diamond cubic Si [Fd-3m], Ta on Si's site, in its lowest form at each charge by DD-r²SCAN => principal value of the isotropic elastic dipole tensor, P, for q = -1 and E_F = E_VBM (positive = expansive) 5.9 eV
Rh [#225], point defect Sb_Rh by RPBE (remark: the same calculation in PBEsol missed its lab check) => isotropic elastic dipole (positive for lattice expansion) 8.7 eV
CsCl-type AlRu, point defect Mg_Ru by RPBE (remark: not checked against measurements) => isotropic elastic dipole (positive for lattice expansion) 7.5 eV
fcc Ni, point defect Cd_Ni by RPBE (remark: this method missed its lab check) => isotropic elastic dipole (positive for lattice expansion) 9.9 eV
CsCl-type AlNi, point defect Cu_Al by r²SCAN (remark: not checked against measurements) => isotropic elastic dipole (positive for lattice expansion) -2.1 eV
rock-salt MgO, point defect Co_Mg, lowest formation energy configuration for each q by r²SCAN (remark: the supercell may bias an open shell's anisotropy; not checked against measurements) => principal value of the isotropic elastic dipole tensor, P, for q = -1 and E_F = E_VBM (positive = expansive) 3.3 eV
alpha-Ta, point defect In_Ta by RPBE (remark: the same calculation in PBEsol missed its lab check) => isotropic elastic dipole (positive for lattice expansion) 4.0 eV
zinc-blende GaAs [F-43m], Cu on Ga's site next to interstitial H, in its lowest form at each charge by r²SCAN => principal value of the isotropic elastic dipole tensor, P, for q = -1 and E_F = E_VBM (positive = expansive) 2.1 eV
3C-SiC, point defect W_Si, lowest formation energy configuration for each q by DD-r²SCAN (remark: not checked against measurements) => one third of the trace of the isotropic elastic dipole tensor, Tr(P)/3, in the 0 charge state (positive if the defect expands the lattice) 11.9 eV
BN [F-43m], interstitial F, in the lowest form on its migration path by r²SCAN (remark: depends on the cell's size; not checked against measurements) => principal value of the isotropic elastic dipole tensor, P, for q = -1 and E_F = E_VBM (positive = expansive) 29.1 eV
Ag [#225], point defect Ni_Ag by GGA-PBEsol (remark: this method missed its lab check) => isotropic elastic dipole (positive for lattice expansion) -4.7 eV
Au [Fm-3m], Pt on Au's site by RPBE (remark: the same calculation in PBEsol missed its lab check) => isotropic elastic dipole (positive for lattice expansion) -2.3 eV
Mo [#229], vanadium on a lattice site by GGA-PBEsol (remark: this method missed its lab check) => isotropic elastic dipole (positive for lattice expansion) -4.2 eV
C [Fd-3m], Tc on C's site, in its lowest form at each charge by HSE => principal value of the isotropic elastic dipole tensor, P, for q = -1 and E_F = E_VBM (positive = expansive) 38.5 eV
NiSi2 [Fm-3m], Mn on Ni's site by GGA-PBEsol (remark: not checked against measurements) => isotropic elastic dipole (positive for lattice expansion) -4.8 eV
alpha-W, point defect Hf_W by RPBE (remark: the same calculation in PBEsol missed its lab check) => isotropic elastic dipole (positive for lattice expansion) 7.1 eV
Cu [Fm-3m], Sb on Cu's site by RPBE (remark: the same calculation in PBEsol missed its lab check) => isotropic elastic dipole (positive for lattice expansion) 9.5 eV
zinc-blende SiGe, point defect Sb_Si, chemically ordered alloy, most stable configuration at every charge state by r²SCAN (remark: not checked against measurements) => principal value of the isotropic elastic dipole tensor, P, for q = +1 and E_F = E_VBM (positive = expansive) 7.3 eV
Pt [#225], point defect Sc_Pt by RPBE (remark: the same calculation in PBEsol missed its lab check) => isotropic elastic dipole (positive for lattice expansion) 3.3 eV
zinc-blende GaP [#216], point defect In_Ga, lowest formation energy configuration for each q by HSE (remark: not checked against measurements) => one third of the trace of the isotropic elastic dipole tensor, Tr(P)/3, in the 0 charge state (positive if the defect expands the lattice) 5.3 eV
Ge-I, point defect Li_i, in the most stable geometry along its diffusion pathway by GGA-PBEsol (remark: the same calculation in r2SCAN missed its lab check) => principal value of the isotropic elastic dipole tensor, P, for q = +1 and E_F = E_VBM (positive = expansive) 3.8 eV
rock-salt TiN [Fm-3m], Mo on Ti's site by RPBE (remark: not checked against measurements) => isotropic elastic dipole (positive for lattice expansion) 1.6 eV
Al [Fm-3m], Nb on Al's site by r²SCAN (remark: the same calculation in PBEsol missed its lab check) => isotropic elastic dipole (positive for lattice expansion) 1.3 eV
rock-salt TiC, point defect Ga_Ti by RPBE (remark: not checked against measurements) => isotropic elastic dipole (positive for lattice expansion) 2.6 eV